According to r2SCAN+rVV10, the reaction Hf-O + HBr → Hf-Br + H-O of one molecule with one Hf-O bond in HfO2 glass (one site picked for a low TS (d(Hf–O) = 2.21 Å, CN(attacked Hf) = 7 O, CN(leaving O) = 3 Hf, ∠Hf–O–Hf = 93° and 122° to the bond), product) (remark: a learned potential made the glass; other bonds change too; the molecule splits at another bond first; the attacked bond doesn't fully break) has a Bader atomic charge Q of the attacked hafnium centre of 2.63 e, a net Bader charge on the departing O of -1.36 e, a Bader charge q of the Br from the incoming molecule of -0.63 e and a Bader charge q(H) of the transferred atom of 0.59 e.
At the scalar-relativistic r2SCAN level, a pair of neutral Na and Pd atoms in vacuum (most stable electronic state found, E = 0 for the dissociated atoms) (remark: not checked against measurements) shows an interaction energy at a separation of 0.5 Å of 987.8 eV, an interaction energy at a separation of 0.6 Å of 554.0 eV, an interaction energy at a separation of 0.7 Å of 330.8 eV, an interaction energy at a separation of 0.8 Å of 205.8 eV, an interaction energy at a separation of 0.9 Å of 131.0 eV and an interaction energy at a separation of 1 Å of 83.82 eV.
According to r2SCAN meta-GGA, a Zn atom (bonded to 4 O; 3.88 Å from the defect) at an O vacancy (charge 0; the missing O was bonded to 1 In and 3 Zn; nearest metals Zn at 1.7 Å, Zn at 1.8 Å, Zn at 2.1 Å, In at 2.2 Å and Zn at 2.9 Å) in amorphous In-Zn oxide (In:Zn = 1:5) (remark: not checked against measurements; a learned potential made the glass; it may ionize in a larger cell; with the core hole its sign may differ) has an initial-state ΔBE(Zn 1s) vs. the Zn mean in the defect-free film of 0.06 eV and a Zn 1s BE shift (initial state only, same atom, defective minus pristine) of 0.08 eV.
According to ωB97M-V//ωB97X-D3(BJ), the gas-phase reaction MoOF4 + SiF(OH)(OSiH3)2 → Mo(OSiF(OSiH3)2)(OH)F4 (second reactant: a molecular model of a silanol beside a fluoride; surface modeled: silica) has an Eckart tunnelling correction κ for the highest-energy TS at 100 °C of 4.2, an Eckart tunnelling correction κ for the highest-energy TS at 200 °C of 2.3, an Eckart tunnelling correction κ for the highest-energy TS at 300 °C of 1.7 and an Eckart tunnelling correction κ for the highest-energy TS at 400 °C of 1.5.
At the r2SCAN meta-GGA level, a free-standing 0.18 nm thick (111) film of molybdenum (Im-3m) (at 300 K, for charge transport in the [10-1] direction in a slab of 2 atomic planes) (remark: not checked against measurements; magnetic here, unlike the bulk, perhaps spuriously) shows a conductance per unit width in the ballistic limit (Fermi energy shifted by -0.2 eV) of 0.000 G₀/nm, a conductance per unit width in the ballistic limit (Fermi energy shifted by -0.1 eV) of 0.000 G₀/nm, a conductance per unit width in the ballistic limit (Fermi energy shifted by +0.1 eV) of 0.000 G₀/nm and a conductance per unit width in the ballistic limit (Fermi energy shifted by +0.2 eV) of 0.000 G₀/nm.
According to ωB97M-V//PBE0-D3(BJ), the gas-phase reaction GeCl(OiPr)3 → GeCl(OiPr)2 + OiPr (remark: not checked against measurements) has an enthalpy of bond dissociation at 298 K of 377.1 kJ/mol, a ΔG (298 K, 1 bar) of 314 kJ/mol, a ΔG (500 K, 1 bar) of 269 kJ/mol and a ΔG (700 K, 1 bar) of 224 kJ/mol.
At the RPBE//rev-vdW-DF2 level, the surface reaction CH3C(C)C(CH)O_ads → CH3C(C)CO_ads + CH_ads over Ru(0001) shows an activation barrier relative to the adsorbed reactant of 0.47 eV.
According to r2SCAN on HSE06 geometries, F on the O site adjacent to an interstitial H atom in hafnium zirconate (Pc) (polar orthorhombic polymorph, (001) planes occupied alternately by hafnium and zirconium, net charge -1, electron spin 1/2, at the oxygen position averaging 2.11 Å from 1 Hf and 2 Zr, symmetry close to C1) (remark: this charge is never the stable one) has a total fluorine spin population of 0.04 electrons, a total hydrogen spin population of 0.07 electrons, a total hafnium spin population of 0.04 electrons, a total oxygen spin population of 0.22 electrons and a total zirconium spin population of 0.63 electrons.
According to r2SCAN+rVV10, MoCl5 adsorbed on a full inhibitor layer of butylphosphonic acid (bound by BuPO3H2 → PC4H10O3* + H*; 3.8 per nm²), less one molecule per cell, on bare TiSi2(001) in the C54 phase (lateral cell area: 1.57 nm²) (remark: not checked against measurements; includes a rearrangement of the surface; the adsorbed precursor is ionized, so this holds only at about one per cell; the slab has a lower form) has a ΔE_ads for the molecularly adsorbed state (negative = stable) of -2.39 eV.
At the HSE06 hybrid DFT level, F_O in a-In2O3 (mean over 10 sites with 3 In around the defect's anion, Fermi level at the conduction band minimum, against ½F2 and ½O2) (remark: a learned potential made the glass; not checked against measurements; some sites trap no further electrons) shows a defect formation energy E^f[X^q] for q = +1 of -1.58 eV.
At the r2SCAN-D4/SMD//B3LYP-D4 with no outer waters level, the aqueous conversion of [WO(OH)2(H2O)3]⁺ (distorted octahedral, doublet) to [WO(OH)2(H2O)2]⁺ (square pyramidal, doublet) (balanced with H2O(l)) (remark: not checked against measurements) shows a ΔG° at 25 °C of 12.0 kJ/mol.
At the RPBE//r2SCAN+rVV10 level, the reaction Zn(OiPr)* + F* + iPrOH(g) → Zn(OiPr)2* + HF(g) at a top Zn atom (originally bonded to 4 F and 1 O) on F-terminated wurtzite ZnO(10-10) with 11.9 F/nm² (lateral cell area of 1.34 nm²) (remark: not checked against measurements; the surface is metastable, as it has a lower form) shows an energy of reaction for ligand uptake of 0.65 eV.